DFT-r2SCAN predicts that calcium incorporated on the boron sublattice (CaB) in c-boron monophosphide has a r_min(Ca–P), charge state q = +1 of 2.37 angstrom, a distance of the Ca atom from the lattice site, charge +1 of 0.85 angstrom, a r_min(Ca–P), charge state q = 0 of 2.40 angstrom, a distance of the Ca atom from the lattice site, charge 0 of 0.84 angstrom, a r_min(Ca–P), charge state q = -1 of 2.45 angstrom and a distance of the Ca atom from the lattice site, charge -1 of 0.84 angstrom.